At the LAK on r2SCAN geometries level, a Zn atom (bonded to 4 O; 3.85 Å from the defect) at an O vacancy holding two H (charge 0; as two H on metals; the missing O was bonded to 2 In and 2 Zn; nearest metals Zn at 1.9 Å, In at 2.4 Å, Zn at 2.6 Å, In at 2.8 Å and Zn at 3.0 Å) in a-In-Zn-O (cation ratio In:Zn = 1:2) (remark: such values missed their lab check; a learned potential made the glass) shows a C_Q(⁶⁷Zn) of 28.2 MHz.
At the HSE06 on r2SCAN geometries level, a Zn atom (bonded to 4 O at 1.93 to 2.14 Å) in amorphous Ga-Zn oxide (Ga:Zn = 1:1) (defect-free, quenched sample 7) (remark: such values missed their lab check; a learned potential made the glass) shows a C_Q(⁶⁷Zn) of 28.2 MHz.
At the LAK on r2SCAN geometries level, a Zn atom (bonded to 4 O; 3.30 Å from the defect) at an O vacancy with one H 2.6 Å away (charge -1; as H on metal; the missing O was bonded to 1 Ga and 2 Zn; the metals nearest to the vacant site are Zn at 1.4 Å, Zn at 1.5 Å, Zn at 1.8 Å, Ga at 2.5 Å and Zn at 2.9 Å) in a-Ga-Zn-O (cation ratio Ga:Zn = 1:5) (remark: such values missed their lab check; a learned potential made the glass; it may ionize in a larger cell; metals trap two of the electrons, and in HSE06 such forms are almost never as stable as charge +1) shows a C_Q(⁶⁷Zn) of -24.4 MHz.
At the LAK on r2SCAN geometries level, a Zn atom (bonded to 4 O; 2.82 Å from the defect) at interstitial H (charge -1; as H on metal; nearest metals Ga at 1.7 Å, Zn at 2.2 Å, In at 2.2 Å, Zn at 2.8 Å and In at 3.1 Å) in amorphous multicomponent oxide with In, Ga and Zn cations in a mole ratio of 1:1:2 (remark: such values missed their lab check; a learned potential made the glass; usually not the lowest form at this charge) shows a C_Q(⁶⁷Zn) of 13.2 MHz.
According to HSE06 on r2SCAN geometries, a Zn atom (bonded to 4 O; 3.74 Å from the defect) at an O vacancy with one H 3.1 Å away (charge -1; as H on metal; the missing O was bonded to 3 Ga; the metals nearest to the vacant site are Ga at 1.6 Å, Ga at 2.3 Å, Ga at 2.6 Å, Ga at 3.0 Å and Zn at 3.2 Å) in amorphous multicomponent oxide with In, Ga and Zn cations in a mole ratio of 1:4:1 (remark: such values missed their lab check; a learned potential made the glass; it may ionize in a larger cell; metals trap two of the electrons, and in HSE06 such forms are almost never as stable as charge +1; includes a lasting rearrangement of the glass) has a C_Q(⁶⁷Zn) of -30.5 MHz.
According to HSE06 on r2SCAN geometries, a Zn atom (bonded to 4 O; 2.32 Å from the defect) at an O vacancy (charge +2; the missing O was bonded to 1 In and 2 Zn; nearest metals In at 2.1 Å, Zn at 2.3 Å, Zn at 2.4 Å, Zn at 3.1 Å and Zn at 3.1 Å) in a-In-Zn-O (cation ratio In:Zn = 1:5) (remark: such values missed their lab check; a learned potential made the glass; the sign means little, as η is near 1) has a C_Q(⁶⁷Zn) of 32.2 MHz.
At the r²SCAN level, a Zn atom (bonded to 4 O; 3.51 Å from the defect) at interstitial H (charge -1; as a hydroxyl; nearest metals Zn at 2.5 Å, In at 2.6 Å, Zn at 2.9 Å, In at 2.9 Å and Zn at 3.4 Å) in amorphous In-Ga-Zn oxide (In:Ga:Zn = 1:1:4) (remark: such values missed their lab check; a learned potential made the glass; metals trap two of the electrons, and in HSE06 such forms are almost never as stable as charge +1; includes a lasting rearrangement of the glass) shows a C_Q(⁶⁷Zn) of 45.8 MHz and an asymmetry parameter of the nuclear quadrupole interaction of 0.31.
According to HSE06 on r2SCAN geometries, a Zn atom (bonded to 4 O; 3.34 Å from the defect) at interstitial H (charge -1; as H on metal; nearest metals Zn at 1.6 Å, Ga at 1.8 Å, Ga at 2.9 Å, Zn at 3.1 Å and Zn at 3.2 Å) in amorphous Ga-Zn oxide (Ga:Zn = 2:1) (remark: such values missed their lab check; a learned potential made the glass; usually not the lowest form at this charge) has a C_Q(⁶⁷Zn) of -30.9 MHz.
According to LAK on r2SCAN geometries, a Zn atom (bonded to 4 O and 1 H; to 4 O without the defect; 1.78 Å from the defect) at an O vacancy holding one H (charge +1; as H on metal; the missing O was bonded to 1 In and 3 Zn; nearest metals Zn at 1.8 Å, Zn at 2.0 Å, In at 2.4 Å, Zn at 2.5 Å and Zn at 3.0 Å) in a-In-Zn-O (cation ratio In:Zn = 1:3) (remark: such values missed their lab check; a learned potential made the glass) has a C_Q(⁶⁷Zn) of -10.8 MHz.
According to HSE06 on r2SCAN geometries, a Zn atom (bonded to 4 O at 1.88 to 2.17 Å) in amorphous multicomponent oxide with In, Ga and Zn cations in a mole ratio of 1:2:1 (pristine structure from quench run 7) (remark: such values missed their lab check; a learned potential made the glass) has a C_Q(⁶⁷Zn) of -38.4 MHz.
At the r²SCAN level, a Zn atom (bonded to 4 O at 1.86 to 2.28 Å) in a-Ga-Zn-O (cation ratio Ga:Zn = 1:2) (pristine structure from quench run 3) (remark: such values missed their lab check; a learned potential made the glass) shows a C_Q(⁶⁷Zn) of 36.7 MHz and an asymmetry parameter of the nuclear quadrupole interaction of 0.82.
According to LAK on r2SCAN geometries, a Zn atom (bonded to 4 O; 2.78 Å from the defect) at interstitial H (charge -1; as a hydroxyl; nearest metals Zn at 2.5 Å, In at 2.6 Å, In at 2.8 Å, Zn at 2.8 Å and In at 3.5 Å) in a-In-Zn-O (cation ratio In:Zn = 1:1) (remark: such values missed their lab check; a learned potential made the glass; it may ionize in a larger cell; metals trap two of the electrons, and in HSE06 such forms are almost never as stable as charge +1; includes a lasting rearrangement of the glass) has a C_Q(⁶⁷Zn) of -22.6 MHz.
At the LAK on r2SCAN geometries level, a Zn atom (bonded to 4 O; to 5 O without the defect; 3.13 Å from the defect) at an O vacancy holding one H (charge +1; as H on metal; the missing O was bonded to 4 In; nearest metals In at 2.0 Å, In at 2.4 Å, In at 2.5 Å, In at 2.7 Å and Zn at 3.1 Å) in a-In-Zn-O (cation ratio In:Zn = 5:1) (remark: such values missed their lab check; a learned potential made the glass) shows a C_Q(⁶⁷Zn) of 45.5 MHz.
At the r²SCAN level, a Zn atom (bonded to 4 O at 1.91 to 2.06 Å) in amorphous In-Ga-Zn oxide (In:Ga:Zn = 2:1:2) (defect-free, quenched sample 7) (remark: such values missed their lab check; a learned potential made the glass) shows a C_Q(⁶⁷Zn) of 16.7 MHz and an asymmetry parameter of the nuclear quadrupole interaction of 0.72.
At the HSE06 on r2SCAN geometries level, a Zn atom (bonded to 3 O; 2.43 Å from the defect) at two interstitial H from a split H2 (charge 0; as one H on metal and a hydroxyl; the metals nearest to either H are In at 1.7 Å, Zn at 2.4 Å, Zn at 2.4 Å, In at 2.8 Å and Zn at 3.4 Å) in InGaZnO$_4$ (amorphous, low density, 4.75 g/cm³) (remark: such values missed their lab check; a learned potential made the glass; the structure isn't a minimum in HSE06) shows a C_Q(⁶⁷Zn) of -53.1 MHz.
According to LAK on r2SCAN geometries, a Zn atom (bonded to 5 O; 2.41 Å from the defect) at interstitial H (charge +1; as a hydroxyl; nearest metals Zn at 2.2 Å, Zn at 2.4 Å, Zn at 2.4 Å, Zn at 2.5 Å and Zn at 3.2 Å) in amorphous multicomponent oxide with In, Ga and Zn cations in a mole ratio of 2:1:3 (remark: such values missed their lab check; a learned potential made the glass; includes a lasting rearrangement of the glass) has a C_Q(⁶⁷Zn) of -20.8 MHz.